DFT results

AlGaSe5 [I-4] was studied in DFT-r2SCAN (remark: doubtful), where its conduction-band effective mass equals 0.64 m₀.
BaAlAu2Ga [I-4m2] was studied in DFT (LDA), where its enthalpy of formation equals -0.63 eV atom⁻¹.